Simulation summary

Crystal  Case  Method  Remark  Result
α-cristobalite SiO2(101) with 4.9 single silanols per nm²  N atom (in C6H20HfN3O3Sn; bonded to 2 C, Sn and Hf) of the adsorbed product of the step Sn-O-H* + Hf(NMe2)4 → Sn-O-Hf(NMe2)3* + HNMe2 (earlier: SnCl4 binds at O-H and loses Cl as HCl, then H2O replaces the grafted group's Cl with OH, releasing HCl (three times)), coverage 0.61 per nm²  PBEsol ΔSCF on r2SCAN+rVV10 geometries  its lab check passed, but had no case like this; the product may have lower forms  core-level N 1s binding energy (from the vacuum level of the adsorbate-free surface, calibrated to one measured line) 404.69 eV
NH$_{2}$- and H-passivated Si(100)-2×1 (one of each per dimer, NH$_{2}$ lining one side of the row and H the other)  surface N atom (bonded to 3 H and Si; donating an H bond to Br, donating an H bond to N; level with the adsorbate-free surface's top heavy atom) beside reacted HBr (split into Br (with no bond to the surface) and H (on N)), at a coverage of 0.85/nm²  PBEsol ΔSCF on r2SCAN+rVV10 geometries  its lab check passed, but had no case like this; other products may be lower  core-level N 1s binding energy (from the vacuum level of the adsorbate-free surface, calibrated to one measured line) 404.55 eV
clean, distorted cubic TaN(100) surface  -  RPBE ΔSCF on r2SCAN+rVV10 geometries  its lab check passed, but had no case like this; the thin slab distorts; the surface is metastable, as it has a lower form  core-level N 1s binding energy (interior line, in the bulk, from the Fermi level, calibrated to one measured line) 398.45 eV
GaN(0001), with H on three in four of the top Ga atoms  -  r2SCAN ΔSCF on r2SCAN+rVV10 geometries  its lab check passed, but had no case like this; the slab has an unscreened polarization field  core-level N 1s binding energy (interior line, about 4 Å deep, from the vacuum level, calibrated to one measured line) 402.84 eV
β-Si$_{3}$N$_{4}$(0001) surface with 6.0 NH$_{2}$ and 6.0 NH groups per nm²  N atom (in C10H24N3W; bonded to 2 C and W) of the adsorbed product of the step N-H* + W(NtBu)2(NMe2)2 → N-W(NtBu)2(NMe2)* + HNMe2, at a coverage of 0.67/nm²  PBEsol ΔSCF on r2SCAN+rVV10 geometries  its lab check passed, but had no case like this; the product may have lower forms  core-level N 1s binding energy (from the vacuum level of the adsorbate-free surface, calibrated to one measured line) 402.71 eV; core-level N 1s binding-energy shift (relative to the substrate's own line) 2.16 eV
TiN(001)/a-HfO$_{2}$/TiN(001) stack with 5.2 extra O atoms per nm²  N atom (bonded to 5 Ti at 2.10 to 2.20 Å and 1 Hf at 2.66 Å; in the electrode's outer plane) in a stack  r2SCAN ΔSCF  atoms' shifts narrowly missed their lab check; one small model of the interface; the stack has a lower, rebuilt form  core-level N 1s binding energy (from the Fermi level, calibrated to one measured line) 396.58 eV; core-level N 1s binding-energy shift (relative to the mean line inside the electrode) -0.70 eV
(10$\bar{1}$0)-oriented AlN whose outermost Al atoms each carry one NH$_{2}$ and whose outermost N atoms each carry one H  surface N atom (bonded to H and Al, and to Si of the adsorbate; level with the adsorbate-free surface's top heavy atom) beside the adsorbed product of the step N-H* + SiH2Cl2 → N-SiH2Cl* + HCl, at a coverage of 1.08/nm²  HSE06 ΔSCF on r2SCAN+rVV10 geometries  its lab check passed, but had no case like this; the product may have lower forms  core-level N 1s binding energy (from the vacuum level of the adsorbate-free surface, calibrated to one measured line) 400.96 eV; core-level N 1s binding-energy shift (relative to the substrate's own line) 0.02 eV
a-InGaZnO$_{4}$ functionalized with OH at 6.9 groups/nm²  N atom (in C8H25N4Zr; bonded to 2 C and Zr, and to Ga of the surface) of reacted Zr(NMe2)4 (turned into C8H25N4Zr (with H from the slab, on Ga and O)), at a coverage of 0.86/nm²  HSE06 ΔSCF on r2SCAN+rVV10 geometries  its lab check passed, but had no case like this; one small patch, and a learned potential made the glass; the surface is metastable, as it has a lower form; other products may be lower  core-level N 1s binding energy (from the vacuum level of the adsorbate-free surface, calibrated to one measured line) 403.43 eV